Simulation summary

- a free-standing (111) film of 5 cation layers cut from polar orthorhombic (Pca21) Hf0.5Zr0.5O2, polar axis c, Hf and Zr in alternate planes, with 4 H2O taken up on each face and 1 × (H⁺ taken off on the positive face and H⁺ added on the negative face) per 45 Å² cell: r²SCAN+rVV10 (remark: not checked against measurements; some molecules are loosely bound and turn easily; sensitive to the arrangement of H) E_vac(P+ face) − E_vac(P− face) 1.00 eV, ionisation energy minus that of the adsorbate-free film (taken from the bulk valence band edge, mean of both sides) -1.56 eV